Calculated properties

IrO2(110)/BaTiO3(001)/IrO2(110) capacitor (P4mm film, O-terminated electrodes) under short-circuit conditions, 11 cation planes thick, ending in TiO2, rutile IrO2 strained to fit the film, abrupt single-domain model, polarity named as it started by r2SCAN+rVV10 (remark: not checked against measurements) -> mean out-of-plane polar shift between the cation and anion sublattices in the bulk 0.14 angstrom
a shorted capacitor of polar (Pca21) HfO2 (001) between C-ended TiC(111) electrodes, 8 cation planes thick, rock-salt TiC strained to fit the film, single domain, polarization counted from cubic fluorite by r2SCAN+rVV10 (remark: not checked against measurements) -> mean out-of-plane polar shift between the cation and anion sublattices in the bulk 0.29 angstrom
capacitor at V = 0 (film: wurtzite Zn0.67Mg0.33O (0001), both electrodes: VN (111) with V termination), 8 cation monolayers, zigzag-chain minority-cation order, rs-VN epitaxially strained to the film, single-domain state by r2SCAN+rVV10 (remark: not checked against measurements) -> mean out-of-plane polar shift between the cation and anion sublattices in the bulk 0.61 angstrom